Simulation summary

ScGa3N4(10-1) surface (Cm)
functional: r2SCAN
surface energy per unit area: 1.66 J m-2

HfReSi(10-11) surface (P-62m)
functional: r2SCAN
surface energy per unit area: 3.02 J m-2

Sr3Cu4Zn4(510) surface (Immm)
functional: r2SCAN
surface energy per unit area: 0.76 J m-2

Rb2WO4 (Pnma), (001) surface
functional: r2SCAN
remark: perhaps lowered by a distortion
surface energy per unit area: 0.27 J m-2